{"formula": "HfSnPt2S8", "sg": "C2/m, #12", "xc": "rev-vdW-DF2", "remark": "doubtful: it includes the strain energy of another functional's geometry", "formation enthalpy [eV atom⁻¹]": -0.74}
{"formula": "MoPBr", "sg": "R3m, #160", "xc": "r²SCAN", "remark": "doubtful: it includes the strain energy of another functional's geometry", "formation enthalpy [eV atom⁻¹]": -0.29}
{"formula": "Sn2S3Se", "sg": "C2/m, #12", "xc": "r²SCAN+D3(BJ)", "formation enthalpy [eV atom⁻¹]": -0.55}
{"formula": "monoclinic molybdenum(IV) telluride", "case": "isolated sheet, 1-layer", "xc": "PET-OMAD-S (machine-learned potential)", "remark": "doubtful: it includes the strain energy of another functional's geometry", "formation enthalpy [eV atom⁻¹]": -0.21}
{"formula": "Mg2CdSnZn4O8", "sg": "P1, #1", "xc": "GGA-PBEsol", "formation enthalpy [eV atom⁻¹]": -1.65}
{"formula": "2H-vanadium(IV) sulfide", "xc": "DFT-LDA", "remark": "doubtful", "formation enthalpy [eV atom⁻¹]": -1.17}
{"formula": "B2Nb2S7O", "sg": "Cm, #8", "xc": "GGA-PBEsol", "formation enthalpy [eV atom⁻¹]": -0.80}
{"formula": "Td-tungsten telluride", "xc": "rVV10", "remark": "doubtful: it includes the strain energy of another functional's geometry", "formation enthalpy [eV atom⁻¹]": 0.05, "measured": "formation enthalpy -38 kJ/mol (single crystal, 298.15 K, fluorine combustion calorimetry)"}
{"formula": "Heusler MnNi2Sb", "xc": "WC", "remark": "doubtful: it includes the strain energy of another functional's geometry", "formation enthalpy [eV atom⁻¹]": -0.09}
{"formula": "Ge2MnTe4", "sg": "R3m, #160", "case": "isolated sheet, 1-layer", "xc": "DFT-LDA", "remark": "doubtful: it includes the strain energy of another functional's geometry", "formation enthalpy [eV atom⁻¹]": 0.01}
{"formula": "VSe2", "sg": "P-3m1", "xc": "DFT-LDA", "remark": "not the ground state; doubtful: it includes the strain energy of another functional's geometry", "formation enthalpy [eV atom⁻¹]": -0.72}
{"formula": "PtS2", "sg": "P-3m1", "case": "sheet, 1 layer", "xc": "PBE+D3(BJ)", "formation enthalpy [eV atom⁻¹]": -0.34}
{"formula": "Mg2Cd2HgTe2Se3", "sg": "P1", "xc": "vdW-DF-cx", "remark": "doubtful: it includes the strain energy of another functional's geometry", "formation enthalpy [eV atom⁻¹]": -0.66}
{"formula": "Li2VO2F (lithium vanadium oxyfluoride)", "sg": "C2/m, #12", "xc": "GGA-PBEsol", "formation enthalpy [eV atom⁻¹]": -2.51}
{"formula": "GaAlSe3", "sg": "Cc", "xc": "MACE-MPA-0 (machine-learned potential)", "formation enthalpy [eV atom⁻¹]": -0.73}
{"formula": "Ta3Pb", "sg": "Pm-3n, #223", "xc": "r²SCAN+rVV10", "formation enthalpy [eV atom⁻¹]": 0.21}
{"formula": "Ti2CO", "sg": "R-3m, #166", "xc": "GGA-PBEsol", "formation enthalpy [eV atom⁻¹]": -1.90}
{"formula": "WMo3S8", "sg": "Pm", "case": "sheet, 1 layer", "xc": "GGA-PBE", "remark": "doubtful: it includes the strain energy of another functional's geometry", "formation enthalpy [eV atom⁻¹]": -0.92}
{"formula": "Al2Ga4Se3S3", "sg": "Cm, #8", "xc": "DFT-LDA", "formation enthalpy [eV atom⁻¹]": -0.75}
{"formula": "Al2NP", "sg": "P3m1, #156", "xc": "PBEsol+D3", "remark": "doubtful: it includes the strain energy of another functional's geometry", "formation enthalpy [eV atom⁻¹]": -0.71}
{"formula": "Sr2TiSnO6", "sg": "I4/m, #87", "xc": "r²SCAN", "formation enthalpy [eV atom⁻¹]": -3.00}
{"formula": "TiVO4", "sg": "P21/m, #11", "xc": "revTPSS", "remark": "doubtful: it includes the strain energy of another functional's geometry", "formation enthalpy [eV atom⁻¹]": -2.57}
{"formula": "Mg3ZnCd2Te6", "sg": "Cm, #8", "xc": "PET-OMat-S (machine-learned potential)", "formation enthalpy [eV atom⁻¹]": -0.67}
{"formula": "Fe3Co4Ni5", "sg": "Pmm2, #25", "xc": "DFT-LDA", "remark": "doubtful: it includes the strain energy of another functional's geometry", "formation enthalpy [eV atom⁻¹]": -0.03}